Calculated properties

| crystal | case | functional | remark | IR band intensity per simulation cell (electric field along the surface normal) [km/mol] |
|---|---|---|---|---|
| SiO2(101) (α-cristobalite, 4.9 single silanols/nm²) | band of the O-H stretch of weakly hydrogen-bonded OH bonded to Si (the higher in wavenumber of 2 such; 3 modes per cell) at the reacting site before the step O-H* + SiPh(OMe)3 → O-SiPh(OMe)2* + MeOH, A_cell = 1.6 nm² | GGA-PBEsol | not checked against measurements | 4.5 |